formula  space group  case  method  remark  result
alpha-quartz silica  #154  B–C defect pair (B_Si–C_Si), charge 0, spin 1/2, about C1 symmetry, nucleus: O with 2 Si at 1.60 to 1.62 Å, 2.55 Å from the atom with the most spin  r2SCAN on HSE06 geometries  -  ¹⁷O quadrupolar coupling constant C_Q -4.94 MHz; atomic spin population (Voronoi partitioning) 0.033 electrons
the gas-phase ion-pair formation e⁻ + SiMe2(iPr) → SiMe2⁻ + iPr⁺ + e⁻  -  -  B2GP-PLYP-D3(BJ)//ωB97X-D3(BJ)  not checked against measurements  minimum energy thermochemically required for the reaction at 0 K 9.30 eV
bare Ru(0001) surface  -  full inhibitor layer of (3-aminopropyl)triethoxysilane (bound by APTES → SiC9H22NO3* + ½ H2), 1.57 nm² cell, 1.3 molecules per nm²  r2SCAN+rVV10  -  electron work function 2.60 eV
a Si dangling bond (backed by two N and one O) with added SH near the interface of Si4O5N2 on Si(001)  -  1.9 Å into the amorphous Si4O5N2 from interface 1  r2SCAN  one site in one model; the site was built around H, so may be tight; a lower structure may be missing; not checked against measurements  passivation reaction energy (negative if exothermic) exchanging atoms with orthorhombic S8 and H2 molecules (Fermi level at mid-gap of Si) -1.73 eV; reaction energy ΔE of defect + H2S → passivated defect + 1/2 H2 (Fermi level at Si midgap, negative when exothermic) -1.45 eV
o-HfO2 (Pca2₁, polar) with 6.25% of O sites vacant and uncompensated  -  stress-free, Hf32O60 cell, uniform polarization reversal with the polar and spacer layers swapping roles  PBEsol  the same calculation in r2SCAN+rVV10 missed its lab check; real films switch at far lower fields  intrinsic coercive field from the maximum slope of the switching path, forward 17.4 MV/cm; ideal coercive field from the steepest point of the switching energy profile, backward 11.8 MV/cm
bare Mo(110)  -  reaction Mo(CO)6 → Mo(CO)6* (between the inhibitors) at a full inhibitor layer of butylamine (bound by BuNH2 → C4H10N* + ½ H2; 5.9 per nm²), less one molecule per cell,, 1.54 nm² cell, gas at 10 Pa  transition-state theory on rev-vdW-DF2//r2SCAN+rVV10  not checked against measurements; from a constrained structure, not a true saddle; the top may be a constrained point on the way into the layer; with estimated vibrations  lg(k_rev/s⁻¹), T = 250 °C -28.0; log10 of the fraction of impinging molecules that react at 250 °C -20.6
W  Im-3m  in hydrostatic tension  r2SCAN  -  triaxial stiffness 3B (3 times the bulk modulus of elasticity) 970 GPa
tetragonal dizirconium silicide  #140  native Zr interstitial  RPBE + transition-state theory with r2SCAN vibrations  the same calculation in r2SCAN missed its lab check on diffusion in compounds  log10 of the defect diffusion coefficient along the c axis in cm²/s at 300 °C -4.9
a-HfO2/a-In2O3 interface with a nearby oxygen vacancy  -  0.5 Å into the amorphous In2O3 from interface 2, total charge +1, reaction: H in the O vacancy → the vacancy + H on a nearby anion  HSE06 + transition-state theory with a kT/h prefactor  one path at one site in one model; an end point may not be fully relaxed; may include a change elsewhere in the stack; not checked against measurements  order of magnitude, log10(k/s⁻¹), of the forward rate with zero-point vibrational energy correction at 125 °C 0.9; order of magnitude, log10(k/s⁻¹), of the forward rate with zero-point vibrational energy correction at 400 °C 6.0
monoclinic zirconium dioxide  -  C–vacancy defect pair (C_O–V_O), charge -1, spin 1/2, on the O site with 4 Zr at a mean 2.21 Å and the O site with 3 Zr at a mean 2.09 Å, about C1 symmetry, nucleus: Zr with 7 O at 2.06 to 2.28 Å, 3.39 Å from the atom with the most spin  PBEsol on HSE06 geometries  hardly checked against measurements for such a metal; the orbital term is left out, and may be large; the isotropic part lacks core polarization  ⁹¹Zr dipolar hyperfine term T (A∥ = a_iso + 2T) -0.45 MHz
2H-stacked MoTe2 (P63/mmc) in which tantalum substitutes for 3.12% of the molybdenum atoms (impurity density 4.1×10²⁰ cm⁻³)  -  bulk layered crystal, periodic array of neutral dopants, at the undoped r2SCAN+rVV10 lattice  r2SCAN+rVV10  not checked against measurements; rough, as the carriers share unlike valleys  average linear lattice strain if the cell were allowed to relax -0.009 %; Δc/c upon cell relaxation -0.453 %; fractional change in lattice spacing normal to c if the supercell were relaxed 0.212 %; linear lattice strain per unit dopant concentration -0.23 Å^3; calculated strain-induced band-gap shift (dopant lattice strain only) -0.029 eV
amorphous In-Ga-Zn oxide (In:Ga:Zn = 2:3:1)  -  In atom (bonded to 5 O; 2.82 Å from the defect) at interstitial H (charge +1; as a hydroxyl; nearest metals Ga at 2.4 Å, Zn at 2.8 Å, In at 2.8 Å, In at 3.4 Å and In at 3.5 Å)  r2SCAN  not checked against measurements; a learned potential made the glass; without the cell's charged background, about 0.2 eV higher per unit of positive charge; with the core hole its sign may differ  initial-state indium 1s core-electron binding energy minus its mean value in the film without defects 0.68 eV; defect-induced initial-state shift in the In 1s binding energy of the same atom 0.39 eV
amorphous InGaZnO4 of low density (5.53 g/cm³)  -  O atom (of a hydroxyl; neighbours Zn at 1.96 Å (which has 5 O), In at 2.14 Å (5 O); H at 0.987 Å; 0.99 Å from the defect) at interstitial H (charge -1; as a hydroxyl; nearest metals Zn at 2.3 Å, In at 2.6 Å, Zn at 2.9 Å, In at 2.9 Å and Ga at 2.9 Å)  LAK ΔSCF on r2SCAN geometries  a learned potential made the glass; metals trap two of the electrons, and in HSE06 such forms are almost never as stable as charge +1; without the cell's charged background, about 0.2 eV higher per unit of positive charge  ΔBE(O 1s) relative to the O mean in the defect-free film 0.80 eV
bixbyite In2O3  Ia-3  F on O's site next to interstitial F, in its lowest form at each charge  DD-r2SCAN  not checked against measurements  relaxation volume in charge state +1 with the Fermi level at the valence band maximum 8.7 Å^3; V_rel (q = +1, E_F = CBM) 14.4 Å^3
non-crystalline SiCN hydrogenated to 21 at.% H (cell formula Si46N32C26H28)  -  one CO molecule, at one cell's lowest site, centred 2.65 Å from the nearest atom of the undisturbed glass, closest contact C to H 2.53 Å  r2SCAN on r2SCAN+rVV10 geometries  not checked against measurements; the glass is a bond-switching model; for the intact gas, which may also react with the glass  insertion energy (from the gas phase, negative when bound) -0.05 eV
non-crystalline In-Ga oxide of metal composition In:Ga = 1:5  -  Ga atom (neighbours O at 1.90, 1.92, 1.97 and 2.01 Å; nearest metal Ga at 2.90 Å; 1.92 Å from the defect) with the most spin in its sphere at an O vacancy (charge +1; the missing O was bonded to 3 Ga; nearest metals Ga at 1.7 Å, Ga at 1.9 Å, Ga at 2.2 Å, Ga at 3.4 Å and Ga at 3.5 Å)  LAK on r2SCAN geometries  not checked against measurements; a learned potential made the glass; the isotropic part lacks core polarization; this form is never the stable one in HSE06  A_iso(⁶⁹Ga) 1261 MHz; smallest-magnitude ⁶⁹Ga A-tensor principal value 1203 MHz; intermediate-magnitude ⁶⁹Ga A-tensor principal component 1205 MHz; ⁶⁹Ga HFC tensor principal value of greatest magnitude 1375 MHz